First-principles data

We ran AM05 on tetragonal YSb2 [P4/nmm] and found that its average DOS within approximately ±0.4 eV of the Fermi level is 0.558 states/eV per atom.
We ran SCAN+rVV10 on hexagonal NbNi2 [P63/mmc] (-3% biaxial strain in the (0001) plane) and found that its average DOS within approximately ±0.4 eV of the Fermi level is 1.245 states/eV per atom.